DFT results

| compound | space group | functional | result |
|---|---|---|---|
| W2Mn3Si | P63/mmc | r²SCAN | interband ε2 (3 eV) 22; interband ε2 (5 eV) 13 |
| Ti4Co3Zn | Pmmm | r²SCAN | interband ε2 (0.5 eV) 73; interband ε2 (0.75 eV) 34; interband ε2 (1 eV) 23; interband ε2 (1.25 eV) 19; interband ε2 (1.5 eV) 18; interband ε2 (2 eV) 19 |
| Sr2CaAg3Sn4 | P-4m2 | r²SCAN | interband ε2 (3 eV) 9.1; interband ε2 (5 eV) 4.6 |
| HfTiZn | #129 | r²SCAN | interband ε2 (3 eV) 19; interband ε2 (5 eV) 8.2 |
| ZrAsTe | #71 | r²SCAN | interband ε2 (0.5 eV) 25; interband ε2 (0.75 eV) 20; interband ε2 (1 eV) 16; interband ε2 (1.25 eV) 19; interband ε2 (1.5 eV) 16; interband ε2 (2 eV) 12 |
| Y4CAsS2 | I4/mmm | r²SCAN | interband ε2 (0.5 eV) 4.4; interband ε2 (0.75 eV) 2.3; interband ε2 (1 eV) 2.8; interband ε2 (1.25 eV) 4.8; interband ε2 (1.5 eV) 6.3; interband ε2 (2 eV) 7.5 |
| Bi | I4/mmm | r²SCAN+rVV10 | interband ε2 (3 eV) 7.6; interband ε2 (5 eV) 2.1 |
| Y3Ni2Ga9 | #71 | r²SCAN | interband ε2 (0.5 eV) 42; interband ε2 (0.75 eV) 35; interband ε2 (1 eV) 33; interband ε2 (1.25 eV) 34; interband ε2 (1.5 eV) 27; interband ε2 (2 eV) 25 |
| Nd3AlC | Pm-3m | r²SCAN | interband ε2 (0.5 eV) 30; interband ε2 (0.75 eV) 33; interband ε2 (1 eV) 21; interband ε2 (1.25 eV) 16; interband ε2 (1.5 eV) 16; interband ε2 (2 eV) 20 |
| NdNi4Cd | #216 | r²SCAN | interband ε2 (3 eV) 10; interband ε2 (5 eV) 9.2 |
| Ag5Al | Cm | r²SCAN | interband ε2 (3 eV) 4.8; interband ε2 (5 eV) 3.9 |
| Sc2Rh5Sn | #55 | r²SCAN | interband ε2 (3 eV) 18; interband ε2 (5 eV) 9.2 |
| BaNi3Si2 | C2/m | r²SCAN | interband ε2 (0.5 eV) 88; interband ε2 (0.75 eV) 42; interband ε2 (1 eV) 28; interband ε2 (1.25 eV) 21; interband ε2 (1.5 eV) 19; interband ε2 (2 eV) 12 |
| YZrBi | #129 | r²SCAN+rVV10 | interband ε2 (3 eV) 13; interband ε2 (5 eV) 9.2 |
| CrRh7 | #225 | r²SCAN | interband ε2 (3 eV) 16; interband ε2 (5 eV) 5.2 |
| Sc2CoNi | #123 | r²SCAN | interband ε2 (0.5 eV) 7.0; interband ε2 (0.75 eV) 12; interband ε2 (1 eV) 17; interband ε2 (1.25 eV) 18; interband ε2 (1.5 eV) 15; interband ε2 (2 eV) 10 |
| Cu6Al5 | #65 | r²SCAN | interband ε2 (3 eV) 16; interband ε2 (5 eV) 5.7 |
| La6Te3SeS2 | #12 | r²SCAN+rVV10 | interband ε2 (3 eV) 4.1; interband ε2 (5 eV) 7.6 |
| YCu2Zn3 | #191 | r²SCAN | interband ε2 (0.5 eV) 123; interband ε2 (0.75 eV) 47; interband ε2 (1 eV) 22; interband ε2 (1.25 eV) 18; interband ε2 (1.5 eV) 13; interband ε2 (2 eV) 7.3 |
| Sr2RhCuZn6 | #225 | r²SCAN | interband ε2 (0.5 eV) 30; interband ε2 (0.75 eV) 22; interband ε2 (1 eV) 20; interband ε2 (1.25 eV) 25; interband ε2 (1.5 eV) 16; interband ε2 (2 eV) 14 |
| Pd8Zn2Se | #71 | r²SCAN | interband ε2 (3 eV) 11; interband ε2 (5 eV) 5.2 |
| Sr2Ag3GaAl4 | P-4m2 | r²SCAN | interband ε2 (3 eV) 9.4; interband ε2 (5 eV) 4.2 |
| HfPd5Sn | #123 | r²SCAN | interband ε2 (3 eV) 17; interband ε2 (5 eV) 7.9 |
| YPd2Ge | #62 | r²SCAN | interband ε2 (0.5 eV) 46; interband ε2 (0.75 eV) 35; interband ε2 (1 eV) 27; interband ε2 (1.25 eV) 27; interband ε2 (1.5 eV) 26; interband ε2 (2 eV) 22 |